DFT results

We ran DFT-HSE06 on a (100) slab of Si2 Sn1 (No. 12) (H-terminated 6.2 Å slab) and found that its calculated Eg (direct) is 1.797 eV. When Co3 La1 Ni1 Zn1 (No. 187) is calculated with DFT-PBE (remark: doubtful: it includes the strain energy of another functional's geometry), the enthalpy of mixing ΔH_mix from the P-6m2 end members LaNi4Zn and LaCo4Zn is 15.10 meV atom⁻¹. We ran DFT-PBE on a nanosheet of Ge2 H1 Si2 (Br-terminated in place of the outermost H) and found that its calculated energy band gap is 0.46 eV. We ran PET-OMat-S (machine-learned potential) on a neutral missing Si atom (v_Si) in Hf3 N8 Si3 (No. 146) (vs. pure elements, 28 atoms/cell) and found that its energy of formation is 7.49 eV. When Ta1 W1 (No. 6) is calculated with r2SCAN+rVV10, the density of states within about 0.4 eV of the Fermi energy is 0.676 states/eV per atom. We ran DFT-PBE on a (11-20) slab of ordered AlP0.6As0.4 (No. 160) (film thickness 3.9 Å) and found that its electron affinity χ is 3.92 eV. We ran PBE+D3(BJ) on S8 Sn2 Ti1 Zr1 (No. 3) and found that its a is 5.741 Å, its cell length b is 7.261 Å, its unit cell dimension c is 6.214 Å, its density is 4.058 g/cm³, its average distance from each atom to its closest neighbor is 2.474 Å and its angle β between the conventional lattice vectors a and c is 90.85 deg. When a (001) slab of Ag1 As1 O2 (No. 5) (film thickness 18.9 Å) is calculated with AM05, the ionization potential (IP) is 5.04 eV. We ran WC on a neutral Ge-on-Si antisite (4-fold site) in Si2CGe (P63mc) (32-atom cell, from the pure elements) (remark: doubtful: it includes the strain energy of another functional's geometry) and found that its energy of formation is 0.49 eV. When a nanosheet of rhombohedral bismuth selenide (No. 166) (N = 2 layers) is calculated with PBE+D3(BJ), the energy of cleavage is 0.41 J m-2. We ran DFT-r2SCAN on a (100) film of Fe2Co4Ni (about 10 Å thick (on the ordered crystal's own axes), with Ir for the outermost Co) and found that its density of states within about 0.2 eV of the Fermi energy is 0.805 states/eV per atom, its spin polarisation in the vicinity of the Fermi level is -60.17 % and its highest spin moment of any atom is 3.011 μ_B. We ran DFT (LDA) on a (100) slab of Ge2 Si1 (No. 12) (H-terminated 5.9 Å slab) and found that its electron affinity χ is 3.05 eV. We ran SevenNet-0 (machine-learned potential) on a (001) slab of Hf2 N3 Nb1 (No. 71) (film thickness 4.7 Å) and found that its surface energy per unit area is 2.42 J m-2. We ran DFT-PBE on a (010) slab of Ge2 Rb1 Ru2 (No. 70) (film thickness 10.6 Å) and found that its average distance from each atom to its closest neighbor is 2.588 Å, its geometric slab thickness excluding atomic radii is 9.089 Å and its minimum distance between any two atoms is 2.388 Å. We ran DFT-PBEsol on a (001) slab of cotunnite-type barium hydride (film thickness 3.9 Å) and found that its calculated Eg (direct) is 2.541 eV. We ran PBEsol0 on Sn-site Bi (Bi_Sn) in tin carbide (No. 119) (-1.5% (001) epitaxial strain, dopant fraction 1/16) (remark: doubtful) and found that its cell spin magnetic moment is 0.000 μ_B and its highest spin moment of any atom is 0.000 μ_B. We ran vdW-DF-cx on a (100) slab of Nb1 W2 (No. 69) (film thickness 8.0 Å) (remark: doubtful: it includes the strain energy of another functional's geometry) and found that its surface energy per unit area is 3.89 J m-2. We ran DFT-PBE on a (010) slab of ordered Ge0.5Si0.5O2 (No. 65) (film thickness 6.2 Å) and found that its average distance from each atom to its closest neighbor is 1.793 Å, its geometric slab thickness excluding atomic radii is 5.630 Å and its minimum distance between any two atoms is 1.696 Å. When a nanosheet of Mo1 S1 Se1 (No. 164) (N = 2 layers) is calculated with HSE06@PBE, the ionization potential (IP) is 4.77 eV. When ordered Sc0.8In0.2N (No. 12) is calculated with PET-MAD-S 1.6+D3(BJ) (machine-learned potential), the compression modulus is 196 GPa. We ran DFT-r2SCAN on the (111) surface of L12 Fe3Pd (Pm-3m) (6.5 Å film) (remark: doubtful: it includes the strain energy of another functional's geometry) and found that its surface energy per unit area is 2.00 J m-2. When CaPd2As2 (P4/mmm) is calculated with WC, the density of states within about 0.4 eV of the Fermi energy is 0.426 states/eV per atom. We ran PW91 on a (010) slab of As1 Ga2 In1 P2 (No. 44) (film thickness 4.0 Å) and found that its electron affinity χ is 3.78 eV. We ran DFT-PBE on a (100) slab of Cd2 Hg1 Te3 (No. 119) (film thickness 4.7 Å) and found that its electron affinity χ is 3.81 eV. When Si2 Ta3 W1 (No. 5) is calculated with DFT-PBE, the a is 7.956 Å, the cell length b is 6.128 Å, the unit cell dimension c is 7.947 Å and the angle β between the conventional lattice vectors a and c is 100.9 deg. When LaYO3 (P3m1) is calculated with DFT-PBEsol, the calculated largest energy gap near the Fermi level is 3.935 eV and the calculated energy separation between the highest filled and lowest empty states is 3.935 eV. When a nanosheet of Pt2 Se4 Te2 Ti1 is calculated with revPBE (remark: doubtful), the electron band mass is 0.72 m_0. We ran PW91 on Al1 Ni1 (No. 123) and found that its density of states within about 0.4 eV of the Fermi energy is 0.431 states/eV per atom, its polarization-averaged intraband plasma energy is 7.234 eV, its in-plane Drude plasma frequency is 7.287 eV, its c-axis Drude plasma frequency is 7.126 eV, its direction-averaged ρλ is 7.280 10⁻¹⁶ Ω m² and its (ρλ)_ab is 7.264 10⁻¹⁶ Ω m². We ran PW91 on Mg2PtAg (P4/mmm) and found that its density of states within about 0.2 eV of the Fermi energy is 0.358 states/eV per atom and its mean Fermi velocity ⟨vF⟩ is 7.788 10⁵ m/s. We ran DFT (LDA) on a neutral missing W atom (v_W) in ordered W0.25Mo0.75N (No. 187) (32 atoms/cell) and found that its density of states within about 0.4 eV of the Fermi energy is 0.368 states/eV per atom. We ran DFT-r2SCAN on a (11-20) slab of ordered Mg0.5Zn0.5O (No. 156) (film thickness 8.2 Å) and found that its electron affinity χ is 3.24 eV. When Cd4 Hf1 Sb4 Sr1 (No. 10) is calculated with MACE-MPA-0 (machine-learned potential) (remark: doubtful: it relaxed to a cell whose proportions differ from the given one's by over 8%), the ΔEf is -0.24 eV/atom.